Simulation summary

Q: What does PBEsol give for the (11-20) surface of Tl3Br2I (P-6m2) (4.5 Å film)?
A: The electron affinity is 2.7 eV.